Lu2BiSbO6 (space group R3, rhombohedral), (0001) plane strained biaxially by +0.5% / r²SCAN (remark: doubtful) / E_strain: 0.279 meV/atom / average in-plane normal stress (+ tensile, − compressive): 0.789 GPa
greenockite (cadmium monosulfide), +2% [0001] uniaxial strain / r²SCAN / E_strain: 1.866 meV/atom / uniaxial stress σ (positive in tension): 1.327 GPa